Simulation summary

| Formula | Symmetry | System | Theory | Remark | Result |
|---|---|---|---|---|---|
| cubic In2Ca3Si3O12 | Ia-3d | oxygen monovacancy | DD-RSH-CAM | further charges may be stable | (0/2+) defect level above the top of the valence band 4.80 eV; (0/2+) defect level below the bottom of the conduction band 2.73 eV |
| cubic Be22W(100) slab | Fd-3m | top layer half a plane of Be, then Be | r²SCAN | - | surface formation energy 2.45 J/m^2 |
| Ni3Mg2Si Laves phase(0001) slab | - | top layer Si, then Mg and, on the other side, top layer Mg, then 3 Ni | r²SCAN | - | mean surface energy γ 1.95 J/m^2; average of the principal surface stresses (mean of both faces, tension positive) 2.1 N/m |
| cubic InCu4Ho(100) slab | F-43m | top layer half a plane of Ho, then 2 Cu | r²SCAN | - | surface formation energy 1.61 J/m^2 |
| YAg2In | Fm-3m | (100) surface, ending in 2 Ag over YIn and, on the other side, ending in YIn over 2 Ag | r²SCAN | - | mean surface energy γ 1.21 J/m^2; average of the principal surface stresses (mean of both faces, tension positive) 1.8 N/m |
| tetragonal Cu3TmBa2O6(102) slab | P4/mmm | top layer half a plane of Tm, then O | r²SCAN | - | surface formation energy 1.19 J/m^2 |
| triclinic Zr2ON2 | P1 | nitrogen self-interstitial | r2SCAN with HSE06 band edges | further charges may be stable | number of unpaired electrons (q = +3) 0.00; number of unpaired electrons (q = +2) 1; number of unpaired electrons (q = +1) 0.00; number of unpaired electrons (q = 0) 1; number of unpaired electrons (q = -1) 0.00; number of unpaired electrons (q = -3) 0.00 |
| triclinic C32H28F6N8O4Zn | P-1 | fluorine monovacancy, Wyckoff site 2i, x = 0.5, y = 1.0, z = 0.66 | DD-RSH-CAM | - | (0/1+) defect level above the top of the valence band 1.94 eV; (0/1+) defect level below the bottom of the conduction band 5.26 eV; (1-/0) defect level above the top of the valence band 5.03 eV; (1-/0) defect level below the bottom of the conduction band 2.17 eV |
| cubic ordered Mg0.25Cd0.75S | P-43m | sulfur monovacancy | DD-RSH-CAM | - | (0/2+) defect level above the top of the valence band 1.96 eV; (0/2+) defect level below the bottom of the conduction band 1.42 eV |
| tetragonal MgY2Ge2 | P4/mbm | neutral magnesium monovacancy, Mg-rich chemical potentials | r²SCAN | - | defect formation energy 1.86 eV |
| tetragonal FeNb2B2(201) slab | P4/mbm | top layer B, then Nb | r²SCAN | - | WF 4.37 eV |
| triclinic Zr3PtSr4O12(001) slab | P-1 | top layer Sr2O2, then 2 O, from the bulk band edges | r²SCAN | - | electron affinity χ 1.37 eV |
| orthorhombic CuGd2RbSe4(001) slab | Cmcm | top layer half a plane of RbCuSe, then Se | r2SCAN+rVV10 | - | surface formation energy 0.61 J/m^2 |
| rutile SnO2 | P42/mnm | Sn vacancy | HSE | the host may rearrange around v_Sn(-1); v_Sn can rearrange into a lower defect | (3-/1-) defect level above the top of the valence band 2.26 eV; (3-/1-) defect level below the bottom of the conduction band 0.58 eV |
| tetragonal cadmium silicon phosphide | I-42d | phosphorus on the cadmium site | r2SCAN with HSE06 band edges | - | number of unpaired electrons (q = +3) 0.00; number of unpaired electrons (q = +2) 1; number of unpaired electrons (q = +1) 0.00; number of unpaired electrons (q = 0) 1; number of unpaired electrons (q = -1) 0.00 |
| trigonal Hf2CN4(0001) slab | P-3m1 | top layer N, then Hf, from the bulk band edges | HSE | - | ionization energy 7.10 eV |